Within DFT-LDA, BeHgZn2S4 [R3m] (-0.75% uniaxial strain along [1-100]) is found to have a calculated direct gap Eg,dir of 0.816 eV.

monoclinic LaNi [P2₁/m] was studied in MACE-MPA-0 (machine-learned potential), where its V/N equals 23.1 Å^3/atom.

In the lab, Ba5Ta4O15 (P-3m1) shows an optical gap of 4.06 eV (undoped). Within r2SCAN50, Ba5Ta4O15 [P-3m1] (-0.8% uniaxial strain along [1-100]) is found to have a calculated bandgap energy of 7.94 eV.

orthorhombic ZrGeO₄ [Cmmm] ((010) in-plane biaxial strain of -0.75%) was studied in HSE06 hybrid DFT, where its calculated bandgap energy equals 3.17 eV.